Simulation summary

Task: estimate the HSE06 result for BaSr2In2O6 (I4mm).
Answer: theoretical band gap 2.2 eV

Task: estimate the HSE06 result for CuAsSe (Pnma).
Answer: theoretical band gap 0.1 eV

Task: estimate the HSE06 result for Cs4Rb2SbAs (P-6m2).
Answer: theoretical band gap 0.6 eV

Q: What does HSE06 give for Y2CoMnO6 (P21/c)?
A: The theoretical band gap is 2.6 eV.

Task: estimate the r2SCAN+rVV10 result for Rb2YCl5 (Pnma).
Answer: theoretical band gap 5.3 eV

In the lab, SrTiO3 (Pm-3m) shows a band gap of 3.2 eV (bulk).
Q: What does GW (G₀W₀@r2SCAN) give for cubic SrTiO3 (Pm-3m)?
A: The theoretical band gap is 3.6 eV.

Task: estimate the HSE06 result for Mn15SnO24 (R-3).
Answer: theoretical band gap 0.1 eV

Q: What does HSE06 give for LaRhPdSbAs (P4/nmm)?
A: The theoretical band gap is 0.0 eV.

Task: estimate the HSE06 result for Ac2CoPuO8 (P-1).
Answer: theoretical band gap 2.0 eV

Task: estimate the r2SCAN result for Fr2KPbF6 (Fm-3m).
Answer: theoretical band gap 0.5 eV

Q: What does r2SCAN give for La5Pt2In4 (Pbam)?
A: The theoretical band gap is 0.0 eV.

Q: What does HSE06 give for MgAl2Se4 (P-42m)?
A: The theoretical band gap is 3.1 eV.

When Na3CuSnSe4 (phase not stated) is measured, the band gap is 2.07 eV (single crystal).
Task: estimate the HSE06 result for Na3CuSnSe4 (P21/c).
Answer: theoretical band gap 1.8 eV

Q: What does HSE06 give for BaGaAsO (P63mc)?
A: The theoretical band gap is 1.7 eV.

Q: What does r2SCAN give for MnPd4In (C2/m)?
A: The theoretical band gap is 0.0 eV.

Q: What does r2SCAN give for Ba2Au3Ga4Si (P-4m2)?
A: The theoretical band gap is 0.0 eV.

Task: estimate the HSE06 result for HfRuIrAl (F-43m).
Answer: theoretical band gap 0.6 eV

Q: What does HSE06 give for monoclinic ReO2?
A: The theoretical band gap is 1.2 eV.

Q: What does HSE06 give for Mg2ZnSn (Fm-3m)?
A: The theoretical band gap is 0.0 eV.

Q: What does HSE06 give for CaPtZn4 (F-43m)?
A: The theoretical band gap is 0.1 eV.

Q: What does HSE06 give for Ba4PaIr3O12 (R-3m)?
A: The theoretical band gap is 1.7 eV.

Task: estimate the r2SCAN result for Sr6RhZn2 (P21/c).
Answer: theoretical band gap 0.0 eV

Task: estimate the HSE06 result for Li2VOF4 (Cc).
Answer: theoretical band gap 3.7 eV

Q: What does r2SCAN give for Ag2CuBrCl3 (R-3m)?
A: The theoretical band gap is 0.0 eV.

Task: estimate the HSE06 result for Cs4Sb2S5 (Cm).
Answer: theoretical band gap 3.1 eV

Q: What does HSE06 give for Ca4ZnSn2 (R-3m)?
A: The theoretical band gap is 0.0 eV.

Q: What does r2SCAN give for FeCoAs4 (P2/m)?
A: The theoretical band gap is 0.0 eV.

Task: estimate the HSE06 result for Tl5AtF8 (I-4).
Answer: theoretical band gap 3.4 eV

Task: estimate the HSE06 result for K4U5O15(TeO3)2 (P-1).
Answer: theoretical band gap 3.8 eV

In experiments on FeSi2 (Cmce), the band gap is 0.87 eV (direct, optical absorption).
Q: What does r2SCAN give for FeSi2 (Cmce)?
A: The theoretical band gap is 0.9 eV.

Task: estimate the HSE06 result for Ba8SrB6N12 (Pm-3m).
Answer: theoretical band gap 3.2 eV

Q: What does HSE06 give for Rb4LiPa3S8 (R-3m)?
A: The theoretical band gap is 0.0 eV.